Simulation summary

titanium disilicide (TiSi<sub>2</sub>) [No. 70], zinc atom occupying a silicon lattice site, lattice parameters ordered a < b < c; DFT-r2SCAN (remark: not checked against measurements); relative formation energy of Zn (most stable site = 0) under extreme Ti-rich conditions, at which a native defect forms at no energy cost 0.00 eV; relative formation energy of Zn (most stable site = 0) under extreme Si-rich conditions, at which a native defect forms at no energy cost 2.13 eV; defect formation energy relative to the lowest-energy Zn site, with chemical potentials halfway between their extremes 0.00 eV